First-principles data

Calculations on the Te$_{\mathrm{Cl}}$ defect (2-fold site) in monoclinic TaOCl$_{2}$Br (space group C2/m) (1/12 substitution) with optPBE-vdW yield a substitutional energy of 2.86 eV.

Calculations on the Sn$_{\mathrm{Si}}$ defect (site 5 of 5) in triclinic CaSi$_{2}$O$_{5}$ (1/8 substitution) with r2SCAN+rVV10 yield a substitutional energy of 5.47 eV.

With GGA-PBEsol, we obtain for the Ni$_{\mathrm{Pd}}$ defect (next to 4 Hf and 8 Pd) in tetragonal ScHfPd$_{6}$ intermetallic (space group P4/mmm) (1/24 substitution) a substitutional energy of 0.63 eV.

With r2SCAN meta-GGA, we obtain for Mg substituting for In in In4PAsSb2 (space group I-42m) (1 in 16) (remark: doubtful) a substitutional energy of -0.10 eV.

With HSE06 hybrid DFT, we obtain for the Zn$_{\mathrm{Zr}}$ defect in AlB2-type zirconium boride (space group P6/mmm) (1/8 substitution) (remark: doubtful: it includes the strain energy of another functional's geometry) a substitutional energy of 5.07 eV.

With BLYP, we obtain for the Ga$_{\mathrm{Zn}}$ defect (12-fold site) in MgZn2-type TiZn$_{2}$ (1/24 substitution) (remark: doubtful: it includes the strain energy of another functional's geometry) a substitutional energy of 0.09 eV.

With MACE-MPA-0 (machine-learned potential), we obtain for the K$_{\mathrm{Bi}}$ defect in rhombohedral elemental bismuth (1/32 substitution) a substitutional energy of -0.20 eV.

Calculations on Ca substituting for La in La2RhPt3Si4 (space group C222) (1 in 6) with MACE-MPA-0 (machine-learned potential) yield a substitutional energy of 0.85 eV.

Calculations on Sn substituting for Cr (12-fold site) in LaCrOSe2 (space group C2/m) (1 in 6) with r2SCAN meta-GGA (remark: doubtful: it includes the strain energy of another functional's geometry) yield a substitutional energy of 2.16 eV.

Calculations on the Y$_{\mathrm{Sc}}$ defect in triclinic barium scandium telluride BaScTe$_{3}$ (space group P$\bar{1}$) (1/6 substitution) with optB88-vdW (remark: doubtful: it includes the strain energy of another functional's geometry) yield a substitutional energy of -0.56 eV.

Calculations on Te substituting for S in SrLa2S2F4 (space group I4/mmm) (1 in 8) with r2SCAN meta-GGA yield a substitutional energy of 2.02 eV.

Calculations on the As$_{\mathrm{N}}$ defect in rhombohedral Ba$_{4}$N$_{2}$FBr (space group R$\bar{3}$m) (1/8 substitution) with vdW-DF2 (remark: doubtful: it includes the strain energy of another functional's geometry) yield a substitutional energy of -0.07 eV.